Calculated properties

According to r2SCAN+rVV10, the etch step (*N)2SiF2 + HCl(g) + NH3(g) → (*N)SiClF2 + *NH + NH3(g) (HCl breaking the Si-N back bond, with NH3 as the proton's relay; once the site has reacted with 1 HF; the site also has a dative bond to *NH2) on β-Si3N4(0001) (NH2: 6.0 nm⁻², NH: 6.0 nm⁻²) (cell area 1.50 nm²) (remark: a proton is already shared or passed in the adsorbed state) has a zero-point correction to the co-adsorption energy of both molecules before reaction of 0.25 eV.
According to r2SCAN+rVV10, the etch step (*Si)2(*SiH)Si(NH2) + HF(g) + HF(g) → (*Si)2SiF(NH2) + *SiH2 + HF(g) (HF breaking the Si-Si dimer bond, with a second HF as the proton's relay) on (100) face of silicon in the 2×1 reconstruction, with each dimer passivated by one NH2 and one H and NH2 confined to one side of the row (cell area 1.18 nm²) has a zero-point correction to the co-adsorption energy of both molecules before reaction of 0.16 eV and a zero-point correction to the reaction energy (from the separated reactants to the separated products) of 0.03 eV.